| compound | case | method | remark | adsorption energy before reaction (negative if bound) [eV] | ΔE_rxn (separated reactants → product) [eV] |
|---|---|---|---|---|---|
| (2×1)-reconstructed Si(100) carrying one H on every dimer atom | etch step (*Ge)(*Si)(*SiH)SiF + HF(g) → (*Ge)(*Si)SiF2 + *SiH2 (HF breaking the Si-Si dimer bond; Ge in place of one of the site's Si neighbours), lateral cell area of 1.18 nm² | RPBE//r2SCAN+rVV10 | not checked against measurements | -0.06 | -0.97 |